When CuNb13O33 (space group C2/m, no. 12) is calculated with DFT (r2SCAN), the average Bader charge of Cu is 0.71 e, the average Bader charge of Nb is 2.89 e and the average Bader charge of O is -1.16 e.